Q: What does r2SCAN+rVV10 shifted to the HSE06 gap give for C19H11NO3 (P-1, triclinic)?
A: The direct absorption onset at α = 1 μm⁻¹ is 2.92 eV, the calculated absorption onset energy minus bandgap is 0.08 eV, the direct absorption onset at α = 10 μm⁻¹ is 3.03 eV, the α_direct at λ = 589 nm is 0.00 per μm and the theoretical maximum power conversion efficiency of a 0.5 μm thick solar cell from direct absorption is 5.4 %.

Q: What does r2SCAN shifted to the HSE06 gap give for Cs3ScF6 (P21/c, monoclinic)?
A: The direct absorption onset at α = 1 μm⁻¹ is 8.76 eV, the calculated absorption onset energy minus bandgap is 0.27 eV, the direct absorption onset at α = 10 μm⁻¹ is 9.20 eV, the α_direct at λ = 589 nm is 0.00 per μm and the theoretical maximum power conversion efficiency of a 0.5 μm thick solar cell from direct absorption is 0.0 %.

Task: estimate the r2SCAN+rVV10 shifted to the HSE06 gap result for SrLaAgS3 (Cmcm).
Answer: direct absorption onset at α = 1 μm⁻¹ 3.18 eV, calculated absorption onset energy minus bandgap 0.47 eV, direct absorption onset at α = 10 μm⁻¹ 3.84 eV, α_direct at λ = 589 nm 0.00 per μm and theoretical maximum power conversion efficiency of a 0.5 μm thick solar cell from direct absorption 2.9 %

Task: estimate the r2SCAN shifted to the HSE06 gap result for Li2PbCuF8 (Cmmm).
Answer: direct absorption onset at α = 1 μm⁻¹ 4.50 eV, calculated absorption onset energy minus bandgap 0.96 eV, direct absorption onset at α = 10 μm⁻¹ 4.97 eV, α_direct at λ = 589 nm 0.00 per μm and theoretical maximum power conversion efficiency of a 0.5 μm thick solar cell from direct absorption 0.2 %

Q: What does r2SCAN+rVV10 shifted to the HSE06 gap give for C13H10N2O (P21, monoclinic)?
A: The direct absorption onset at α = 1 μm⁻¹ is 3.69 eV, the calculated absorption onset energy minus bandgap is 0.26 eV, the direct absorption onset at α = 10 μm⁻¹ is 3.71 eV, the α_direct at λ = 589 nm is 0.00 per μm and the theoretical maximum power conversion efficiency of a 0.5 μm thick solar cell from direct absorption is 0.5 %.

Task: estimate the r2SCAN+U+rVV10 shifted to the HSE06 gap result for KCoInCl6 (C2, monoclinic).
Answer: direct absorption onset at α = 1 μm⁻¹ 4.57 eV, calculated absorption onset energy minus bandgap 0.12 eV, direct absorption onset at α = 10 μm⁻¹ 5.73 eV, α_direct at λ = 589 nm 0.00 per μm and theoretical maximum power conversion efficiency of a 0.5 μm thick solar cell from direct absorption 0.0 %

Q: What does r2SCAN shifted to the HSE06 gap give for RbKUO4 (I4mm)?
A: The direct absorption onset at α = 1 μm⁻¹ is 4.66 eV, the calculated absorption onset energy minus bandgap is 0.80 eV, the direct absorption onset at α = 10 μm⁻¹ is 4.71 eV, the α_direct at λ = 589 nm is 0.00 per μm and the theoretical maximum power conversion efficiency of a 0.5 μm thick solar cell from direct absorption is 0.0 %.

Q: What does r2SCAN+U shifted to the HSE06 gap give for Ni3OF5 (Pmn21, orthorhombic)?
A: The direct absorption onset at α = 1 μm⁻¹ is 3.09 eV, the calculated absorption onset energy minus bandgap is 0.31 eV, the direct absorption onset at α = 10 μm⁻¹ is 3.55 eV, the α_direct at λ = 589 nm is 0.00 per μm and the theoretical maximum power conversion efficiency of a 0.5 μm thick solar cell from direct absorption is 3.5 %.

Task: estimate the r2SCAN+rVV10 shifted to the HSE06 gap result for C16H16BrNO2 (P-1, triclinic).
Answer: direct absorption onset at α = 1 μm⁻¹ 4.32 eV, calculated absorption onset energy minus bandgap 0.16 eV, direct absorption onset at α = 10 μm⁻¹ 4.42 eV, α_direct at λ = 589 nm 0.00 per μm and theoretical maximum power conversion efficiency of a 0.5 μm thick solar cell from direct absorption 0.0 %

Q: What does r2SCAN shifted to the HSE06 gap give for LiScHfO4 (Imma, orthorhombic)?
A: The direct absorption onset at α = 1 μm⁻¹ is 5.67 eV, the calculated absorption onset energy minus bandgap is 0.19 eV, the direct absorption onset at α = 10 μm⁻¹ is 6.07 eV, the α_direct at λ = 589 nm is 0.00 per μm and the theoretical maximum power conversion efficiency of a 0.5 μm thick solar cell from direct absorption is 0.0 %.

Task: estimate the r2SCAN+U shifted to the HSE06 gap result for LiLa4NiO8 (Cmmm, orthorhombic).
Answer: direct absorption onset at α = 1 μm⁻¹ 3.76 eV, calculated absorption onset energy minus bandgap 0.12 eV, direct absorption onset at α = 10 μm⁻¹ 4.05 eV, α_direct at λ = 589 nm 0.00 per μm and theoretical maximum power conversion efficiency of a 0.5 μm thick solar cell from direct absorption 0.4 %

Task: estimate the r2SCAN+U+rVV10 shifted to the HSE06 gap result for CrF3·3H2O (R3m, rhombohedral).
Answer: direct absorption onset at α = 1 μm⁻¹ 5.91 eV, calculated absorption onset energy minus bandgap 0.19 eV, direct absorption onset at α = 10 μm⁻¹ 7.85 eV, α_direct at λ = 589 nm 0.00 per μm and theoretical maximum power conversion efficiency of a 0.5 μm thick solar cell from direct absorption 0.0 %